First-principles data

According to r2SCAN, Sr2ZnCdO2S2 (space group Cm) has a mean distance from the S site to its 2 nearest neighbours of 2.503 Å.